We ran r2SCAN+rVV10 on C₁₀H₁₂O₄S in P2₁ and found that its number of electrons in occupied 3p states per S atom is 1.7 and its S 3p-band center vs. VBM (occupied states) is -6.33 eV.